First-principles data

formula & symmetry & functional & remark & E_form [eV atom⁻¹] \\
\hline
KCa₂InBr₆ & R3 & DFT-LDA & - & -2.0 \\
Co₃PtN & Pm3̄m & vdW-DF-cx & doubtful: it includes the strain energy of another functional's geometry & -0.2 \\